First-principles data

Calculations on cinnabar-type HgSe (P3_221, #154) (+3% (11-20) biaxial strain) with HSE06+D3(BJ) yield a calculated band-gap energy of 1.35 eV. Measurements on unstrained HgSe (F-43m) find a band gap of 0.0 eV (zero-gap material).
Calculations on LiC2O2 (C2/m, #12) (+2% (010) biaxial strain) with HSE06 hybrid DFT yield a longest O–neighbour distance in the first coordination sphere of 1.250 Å and an out-of-plane strain ε⊥ for the (010) orientation of -1.052 %.